## triclinic RuMg2LuO6 (space group P1)
DFT (r2SCAN) results
theoretical density: 6.21 g/cc
cohesive energy per atom: 5.61 eV atom⁻¹

## tetragonal InPt2Y2 (space group P4/mbm)
DFT (PBE) results
theoretical density: 10.14 g/cc
energy relative to the most stable decomposition products: 23 meV/atom
cohesive energy per atom: 5.44 eV atom⁻¹
density of states at the Fermi level: 0.63 per eV per atom

## double perovskite OsBa2LiO6
DFT (PBE) results
theoretical density: 6.94 g/cc
energy relative to the most stable decomposition products: -88 meV/atom
cohesive energy per atom: 5.32 eV atom⁻¹
density of states at the Fermi level: 0.53 per eV per atom

## hexagonal CuHfSc2P3 (space group P-6m2)
DFT (PBE) results
theoretical density: 5.94 g/cc
energy relative to the most stable decomposition products: 43 meV/atom
cohesive energy per atom: 5.29 eV atom⁻¹
density of states at the Fermi level: 0.15 per eV per atom

## tetragonal U2KO6 (space group P4/nmm)
r2SCAN+U results
theoretical density: 6.69 g/cc
energy relative to the most stable decomposition products: 33 meV/atom

## orthorhombic TlCsI4 (space group Cmcm)
DFT (PBE) results
theoretical density: 3.87 g/cc
energy relative to the most stable decomposition products: 53 meV/atom
cohesive energy per atom: 2.07 eV atom⁻¹

## orthorhombic SnHg2Se4 (space group Pmn2_1)
DFT (r2SCAN) results
theoretical density: 6.69 g/cc
energy relative to the most stable decomposition products: 11 meV/atom
cohesive energy per atom: 2.36 eV atom⁻¹
experiment: SnHg2Se4 (thiogallate (defect chalcopyrite), I-4): density = 7.13 g/cm³ (calculated from lattice parameters, X-ray)

## tetragonal ReGa2O6 (space group P4_2/mnm)
DFT (r2SCAN) results
theoretical density: 7.59 g/cc
energy relative to the most stable decomposition products: 61 meV/atom
cohesive energy per atom: 5.25 eV atom⁻¹